## C2H2* → 2 CH* on I-precovered Rh(111) (4.0 I/nm²), lateral cell area: 1.01 nm²
harmonic transition-state theory on RPBE//rev-vdW-DF2 results
remark: only an estimate, as no saddle converged
log10(k_1/s⁻¹), forward step, T = 200 °C: 7.4
log10(k_1/s⁻¹), forward step, T = 300 °C: 8.3
log10(k_1/s⁻¹), forward step, T = 400 °C: 9.0
log10 of the reverse reaction rate per site in s⁻¹ at unit coverages and 300 °C: 4.3

## RuCl(CO)2* dissociation to RuCl(CO)* + CO* on RuAl(100)-Al
harmonic transition-state theory on RPBE//rev-vdW-DF2 results
log10(k_1/s⁻¹), forward step, T = 200 °C: -7.9
log10(k_1/s⁻¹), forward step, T = 300 °C: -4.5
log10(k_1/s⁻¹), forward step, T = 400 °C: -2.1
log10 of the reverse reaction rate per site in s⁻¹ at unit coverages and 300 °C: 4.6

## the reaction CH3C* → CH3* + C* on Si-terminated CoSi2(111)
harmonic transition-state theory on rev-vdW-DF2 results
remark: this method missed its lab check on barriers; the surface itself rearranges
log10(k_1/s⁻¹), forward step, T = 200 °C: -8.3
log10(k_1/s⁻¹), forward step, T = 300 °C: -4.7
log10(k_1/s⁻¹), forward step, T = 400 °C: -2.1
log10 of the reverse reaction rate per site in s⁻¹ at unit coverages and 300 °C: 0.1

## SiCl3* → SiCl2* + Cl* on the Sc/Si-terminated ScSi(010) surface (lattice constants c < a < b)
harmonic transition-state theory on rev-vdW-DF2 results
remark: this method missed its lab check on barriers; the program warned about an electronic state; the saddle has no imaginary mode on a rigid slab; the barrier may be too low, as DFT didn't follow the whole path
log10(k_1/s⁻¹), forward step, T = 200 °C: 12.3
log10(k_1/s⁻¹), forward step, T = 300 °C: 12.3
log10(k_1/s⁻¹), forward step, T = 400 °C: 12.3
log10 of the reverse reaction rate per site in s⁻¹ at unit coverages and 300 °C: 1.2

## SiH2I2* → SiH2I* + I* on the Si-terminated TaSi2(10-12) surface
harmonic transition-state theory on rev-vdW-DF2 results
remark: this method missed its lab check on barriers; it probably has a faster way to split
log10(k_1/s⁻¹), forward step, T = 200 °C: 11.1
log10(k_1/s⁻¹), forward step, T = 300 °C: 11.2
log10(k_1/s⁻¹), forward step, T = 400 °C: 11.3
log₁₀ of the surface reaction probability per collision from the gas phase at 300 °C: 0.0

## CH3CH2CH2C* dissociation to CH3CH2CHC* + H* on the Al3Sc(111) surface exposing both Al and Sc
harmonic transition-state theory on RPBE//rev-vdW-DF2 results
log10(k_1/s⁻¹), forward step, T = 200 °C: 8.3
log10(k_1/s⁻¹), forward step, T = 300 °C: 9.2
log10(k_1/s⁻¹), forward step, T = 400 °C: 9.9
log10 of the reverse reaction rate per site in s⁻¹ at unit coverages and 300 °C: 5.5

## formation of RuF4* and SiCl3F* from RuF5* and SiCl3* on the Ru/Si-terminated (110) facet of CsCl-structured RuSi
harmonic transition-state theory on optB88-vdW//rev-vdW-DF2 results
remark: the same calculation in rev-vdW-DF2 missed its lab check on barriers; only an estimate, as no saddle converged; further bonds break past the saddle
log10 of the forward rate coefficient in s⁻¹ per surface site at 200 °C, for unit coverages of the reactants: -4.5
log10 of the forward rate coefficient in s⁻¹ per surface site at 300 °C, for unit coverages of the reactants: -2.0
log10 of the forward rate coefficient in s⁻¹ per surface site at 400 °C, for unit coverages of the reactants: -0.2
log10 of the reverse reaction rate per site in s⁻¹ at unit coverages and 300 °C: -0.6

## CH3CH(CH3)OH* dissociation to CH3C(CH3)OH* and H* on the Ru(0001) surface with 1.9 preadsorbed EtCp ligands per nm², lateral cell area: 1.59 nm²
harmonic transition-state theory on RPBE//rev-vdW-DF2 results
remark: may be too fast, as any rise to the separated fragments isn't counted; the reactant is unbound in this method, so this means little
log10(k_1/s⁻¹), forward step, T = 200 °C: -2.0
log10(k_1/s⁻¹), forward step, T = 300 °C: 0.4
log10(k_1/s⁻¹), forward step, T = 400 °C: 2.2

## CH3C(O)CHC(CH2)O* dissociation to CH3C(O)CHCCH2* + O* on the IrAl(110) surface exposing both Al and Ir
harmonic transition-state theory on RPBE//rev-vdW-DF2 results
log10(k_1/s⁻¹), forward step, T = 200 °C: 1.2
log10(k_1/s⁻¹), forward step, T = 300 °C: 3.3
log10(k_1/s⁻¹), forward step, T = 400 °C: 4.8
log10 of the reverse reaction rate per site in s⁻¹ at unit coverages and 300 °C: 0.5

## the reaction Ta(CO)2* → Ta(CO)* + CO* on Al-terminated Al3Ta(110)
harmonic transition-state theory on r²SCAN+rVV10//rev-vdW-DF2 results
remark: the same calculation in rev-vdW-DF2 missed its lab check on barriers
log10(k_1/s⁻¹), forward step, T = 200 °C: -3.5
log10(k_1/s⁻¹), forward step, T = 300 °C: -0.7
log10(k_1/s⁻¹), forward step, T = 400 °C: 1.3
log10 of the reverse reaction rate per site in s⁻¹ at unit coverages and 300 °C: 9.5

## surface decomposition of CH3CHCHC* to CH2CHCHC* + H* on the Al termination of θ-CuAl2(001)
harmonic transition-state theory on r²SCAN+rVV10//rev-vdW-DF2 results
remark: the same calculation in rev-vdW-DF2 missed its lab check on barriers
log10(k_1/s⁻¹), forward step, T = 200 °C: 0.2
log10(k_1/s⁻¹), forward step, T = 300 °C: 2.5
log10(k_1/s⁻¹), forward step, T = 400 °C: 4.1
log10 of the reverse reaction rate per site in s⁻¹ at unit coverages and 300 °C: 4.5

## SiHOH* dissociation to SiOH* + H* at the (111) surface of molybdenum
harmonic transition-state theory on rev-vdW-DF2 results
remark: this method missed its lab check on barriers
log10(k_1/s⁻¹), forward step, T = 200 °C: 12.0
log10(k_1/s⁻¹), forward step, T = 300 °C: 12.2
log10(k_1/s⁻¹), forward step, T = 400 °C: 12.3
log10 of the reverse reaction rate per site in s⁻¹ at unit coverages and 300 °C: 9.5